DFT results

WMo$_2$O$_8$ (tungsten molybdenum oxide), $\mathrm{W_{Mo}}^{0}$ center in a sheet, supercell of 33 atoms by r²SCAN => N(E) within ~0.4 eV of E$_F$ 0.268 states/eV per atom
Ru2RhCo2Al5 (Pm) by DFT-LDA => N(E) within ~0.4 eV of E$_F$ 0.525 states/eV per atom
intermetallic Ti$_5$NbCo$_6$ (No. 71) by r2SCAN+rVV10 => N(E) within ~0.4 eV of E$_F$ 0.809 states/eV per atom
D019 trinickel aluminide, $\mathrm{Al_{Ni}}^{0}$ center, supercell of 24 atoms by HSE12 => N(E) within ~0.4 eV of E$_F$ 0.201 states/eV per atom, electron spin polarization in an energy window around E$_F$ 11.25 %, largest atomic spin magnetic moment 0.803 Bohr magnetons
Rh6Al6Si2Ge (R-3) by HISS => N(E) within ~0.4 eV of E$_F$ 0.298 states/eV per atom, ΔE$_{mix}$ vs. P$\bar{3}$m1 Rh$_2$Al$_2$Si and P$\bar{3}$m1 Rh$_2$Al$_2$Ge 1.146 meV per atom
Hf$_2$Ti$_3$Al$_2$C$_3$ (hafnium titanium aluminum carbide) (No. 166), $\mathrm{Al_{Ti}}^{0}$ center (6-fold site), supercell of 40 atoms by r²SCAN => N(E) within ~0.4 eV of E$_F$ 0.291 states/eV per atom
SrAuAg (Pnma), Ba substituting for Sr, 1 in 8 by HSE => N(E) within ~0.4 eV of E$_F$ 0.294 states/eV per atom
Hf$_6$NO (No. 148), $\mathrm{V_{Hf}}^{0}$ center, supercell of 32 atoms by OFR2 => N(E) within ~0.4 eV of E$_F$ 0.620 states/eV per atom
La2RhPdGe4 (Pm), neutral Ge vacancy (site 2 of 4), 32-atom cell by HSE => N(E) within ~0.4 eV of E$_F$ 0.386 states/eV per atom
intermetallic SrAu$_3$Sn$_2$ (No. 12) by HSE => N(E) within ~0.4 eV of E$_F$ 0.267 states/eV per atom
SrAg6In4 (P3) by r²SCAN => N(E) within ~0.4 eV of E$_F$ 0.370 states/eV per atom
intermetallic AuAgIn (No. 107), $\mathrm{Mg_{In}}$ center, Mg doping level: 11.1% by GGA-PBEsol => N(E) within ~0.4 eV of E$_F$ 0.302 states/eV per atom
Mg5Zr4 (I4/mmm) by optB88-vdW => N(E) within ~0.4 eV of E$_F$ 0.850 states/eV per atom
TaIrSi (tantalum iridium silicide) (No. 62), $\mathrm{C_{i}}^{0}$ center, supercell of 24 atoms by BLYP => N(E) within ~0.4 eV of E$_F$ 0.352 states/eV per atom
Si$_{11}$C (No. 156), $\mathrm{B_{C}}$ center, 1 in every 4 substituted by BEEF-vdW => N(E) within ~0.4 eV of E$_F$ 0.085 states/eV per atom
Ge$_3$Si$_5$C$_6$ (No. 1) by DFT-LDA => N(E) within ~0.4 eV of E$_F$ 0.111 states/eV per atom